According to GGA-PBEsol, the Mn-Fe-Ni compound Mn4Fe3Ni (space group Fmmm) has a net magnetization of 1.47 μ_B/atom.
At the PBEsol+DMFT level, RbCrVCl6 (space group P-31c) shows a theoretical band gap of 2.45 eV.